Formula; System; Theory; Remark; ⁶⁷Zn quadrupolar coupling constant C_Q [MHz]
amorphous Ga-Zn oxide (Ga:Zn = 1:2); Zn atom (bonded to 4 O at 1.90 to 2.20 Å), defect-free, quenched sample 3; HSE06 on r²SCAN geometries; "such values missed their lab check; a learned potential made the glass"; 21.5